Crystal; Space group; Theory; Density of states within about 0.2 eV of the Fermi level [states/eV per atom]
NbWCN; P4/mmm; LDA; 0.543